Calculated properties

Crystal  System  Functional  Remark  Result
aqueous reaction with reactants H$_2$O and Ti(OH)$_3$(OSiF$_3$) and products SiF$_3$(OH) and Ti(OH)$_4$  undissociated molecules at 1 mol/L in pure water, no explicit solvent  ωB97M-V/SMD//B3LYP-D4  checked against only a few measurements  Δ$_r$G(25 °C) 16.9 kJ/mol; reaction electronic energy 37.0 kJ/mol
aqueous reaction HF + H12Si6 (SMILES [SiH2]1[SiH2][SiH2][SiH2][SiH2][SiH2]1) → SiH2F(SiH2SiH2SiH2SiH2SiH3)  undissociated molecules at 1 mol/L in pure water, no explicit solvent  DLPNO-CCSD(T)/CBS//B3LYP-D4 plus ωB97M-V/SMD solvation  checked against only a few measurements; the continuum hydrates HF too weakly  Δ$_r$G(25 °C) -62.8 kJ/mol